According to rigid-ion Morse (force field), 2H-AlCuO2 ([1-100]–[0001] shear strain: +4.5%) has a strain energy per atom of -1.763 meV per atom and a shear stress of -1.209 GPa.
According to PET-MAD-S 1.6+D3(BJ) (machine-learned potential), β-GaS in P63/mmc (+2.25% shear strain between [11-20] and [1-100]) has a strain energy per atom of 1.314 meV per atom and a shear stress of 0.902 GPa.
According to LDA, Sr4Te3S in Pm-3m ([001] axis strained uniaxially by +2%) has a strain energy per atom of 3.436 meV per atom and a uniaxial tensile stress (negative in compression) of 1.784 GPa.
At the MACE-MPA-0 (machine-learned potential) level, Au3Zr in Pmmn (+1.5% equibiaxial strain in (010)) shows a strain energy per atom of 4.432 meV per atom and a mean in-plane stress (negative in compression) of 2.582 GPa.
At the PBEsol level, Hg3CdS4 in P-43m (+3% biaxial strain parallel to (110), zero out-of-plane strain) shows a strain energy per atom of 17.37 meV per atom and a mean in-plane stress (negative in compression) of 3.557 GPa.
At the r2SCAN-L level, Ga5InAsSb5 in P3m1 (under uniaxial strain of +2.4% in the [0001] direction, other dimensions fixed) shows a strain energy per atom of 3.025 meV per atom and a uniaxial tensile stress (negative in compression) of 2.365 GPa.
At the EAM (force field) level, Al5Ag6Ti in Cmmm (+1.5% equibiaxial strain in (001)) shows a strain energy per atom of 1.899 meV per atom and a mean in-plane stress (negative in compression) of 1.145 GPa.
According to PET-OMat-S (machine-learned potential), Pd4MgO8 in R-3m ([11-20]–[1-100] shear strain: +3.6%) has a strain energy per atom of 5.222 meV per atom and a shear stress of -1.476 GPa.
According to PET-OMat-S (machine-learned potential), RuCs2Cl5Br in I4mm ([100] axis strained uniaxially by -0.75%) has a strain energy per atom of 0.077 meV per atom and a uniaxial tensile stress (negative in compression) of -0.112 GPa.
At the PET-OMat-S (machine-learned potential) level, Ga2NiFe4 in R-3m (+0.75% equibiaxial strain in (0001)) shows a strain energy per atom of 1.396 meV per atom and a mean in-plane stress (negative in compression) of 2.433 GPa.
According to PET-MAD-S 1.6 (machine-learned potential), Sr4SeTe3 in Cmmm ([100] axis strained uniaxially by -1.2%) has a strain energy per atom of 0.835 meV per atom and a uniaxial tensile stress (negative in compression) of -0.625 GPa.
At the PET-OMat-S (machine-learned potential) level, CoMoWTi in Imm2 ([010] axis strained uniaxially by +0.5%) shows a strain energy per atom of 0.183 meV per atom and a uniaxial tensile stress (negative in compression) of 0.832 GPa.
According to rigid-ion Morse (force field), MgAl2O4 in R3m (-1.2% uniaxial strain along [11-20]) has a strain energy per atom of 0.996 meV per atom and a uniaxial tensile stress (negative in compression) of -2.872 GPa.
According to r²SCAN, NiCrW in Imma (-1% equibiaxial strain in (010)) (remark: doubtful) has a strain energy per atom of 3.330 meV per atom.
According to MEAM (force field), NiAl in C2/m (+3% equibiaxial strain in (001)) (remark: doubtful: it relaxed to a cell whose proportions differ from the given one's by over 8%) has a strain energy per atom of 17.44 meV per atom and a mean in-plane stress (negative in compression) of 6.679 GPa.
At the EAM (force field) level, Al4Ni2PtW in R3m ([11-20] axis strained uniaxially by +0.75%) shows a strain energy per atom of -8.137 meV per atom and a uniaxial tensile stress (negative in compression) of -4.115 GPa.